First-principles data

Formula; Space group; Theory; Result
LaGeTaO6; P-31c; MACE-MPA-0 (machine-learned potential); "elastic constant C44 50.14 GPa; Poisson's ratio (Hill average) 0.317; longitudinal speed of sound in a polycrystal 5.618 km/s; transverse speed of sound in a polycrystal 2.908 km/s; elastic Debye temperature 407.1 K"
Sr6Pb2SO; Fm-3m; DFT (PBEsol); elastic Debye temperature 240.0 K